{"compound": "MgZn3O4", "space_group": "P3m1", "system": "-1.5% biaxial strain in the (10-10) plane", "method": "rigid-ion Morse (force field)", "atomic volume [Å³ per atom]": 11.6}
{"compound": "Hf2Ti3CN4", "space_group": "R3m", "system": "-2% biaxial strain in the (0001) plane", "method": "PBE", "lattice strain Δd/d0 of the (0001) planes [%]": 1.462}
{"compound": "ScPb2SbO6", "space_group": "P4/mmm", "system": "P4/mmm order with 33% unlike pairs", "method": "PBEsol", "total-energy difference E − E(ordered Fm-3m) [meV/atom]": 67.20}
{"compound": "Ga4P2AsSb", "space_group": "I-4", "method": "PBEsol", "a-axis lattice constant [Å]": 5.663, "lattice parameter c [Å]": 11.27, "density [g/cc]": 4.938, "mean distance to the closest neighbouring atom [Å]": 2.406, "d_min(As–first shell) [Å]": 2.471, "maximum first-shell As–neighbour separation r_max [Å]": 2.471}
{"compound": "ordered Ga0.25Al0.75Sb0.5As0.5", "space_group": "Pm", "system": "+2% uniaxial strain along [010]", "method": "GW (G0W0 from PBEsol)", "calculated direct gap Eg,dir [eV]": 0.858}
{"compound": "ordered Zr1.5Ti0.5O3Se", "space_group": "Pm", "system": "at 3 GPa", "method": "SCAN", "effective mass of electrons [m_e]": 2.49}
{"compound": "HfZr2NbO8", "space_group": "Pmm2", "method": "PET-OMat-S (machine-learned potential)", "bulk modulus K [GPa]": 167}
{"compound": "B2 ruthenium aluminide", "space_group": "Pm-3m", "method": "TPSS", "N(E) within ~0.2 eV of EF [states/eV per atom]": 0.781, "mean Fermi speed [10⁵ m/s]": 5.614}
{"compound": "BaMnSb2", "space_group": "I4/mmm", "system": "+1% uniaxial strain along [110]", "method": "SevenNet-l3i5 (machine-learned potential)", "strain energy [meV/atom]": 0.418, "uniaxial normal stress (compression negative) [GPa]": 0.436}
{"compound": "La2PbSnO6", "space_group": "R-3", "system": "+1% biaxial strain in the (0001) plane", "method": "LDA", "strain energy [meV/atom]": 2.766, "mean in-plane stress σ∥ (positive = tensile) [GPa]": 2.895}
{"compound": "sellaite (magnesium fluoride)", "system": "+1% biaxial strain in the (001) plane", "method": "PBE", "strain energy [meV/atom]": 0.849, "mean in-plane stress σ∥ (positive = tensile) [GPa]": 1.694}
{"compound": "titanium orthosilicate", "space_group": "Cmmm", "system": "+1.5% biaxial strain in the (010) plane, other dimensions held", "method": "PBE", "mean distance to the closest neighbouring atom [Å]": 1.862, "d_min(Ti–first shell) [Å]": 1.947, "maximum first-shell Ti–neighbour separation r_max [Å]": 2.024}
{"compound": "ordered Ga0.25Al0.75N", "space_group": "P3m1", "system": "+1.5% biaxial strain in the (0001) plane", "method": "PBEsol", "effective mass of electrons [m_e]": 0.26}
{"compound": "Cu2SnAg", "space_group": "P-6m2", "method": "RPBE", "N(E) within ~0.2 eV of EF [states/eV per atom]": 0.449, "mean Fermi speed [10⁵ m/s]": 8.556}
{"compound": "Ba2MgF6", "space_group": "P-3m1", "method": "GLLB-SC", "calculated direct gap Eg,dir [eV]": 10.97}
{"compound": "Ga3P2As", "space_group": "I-4m2", "system": "on the lattice of In3P2As", "method": "MACE-MPA-0 (machine-learned potential)", "bulk modulus K [GPa]": 18}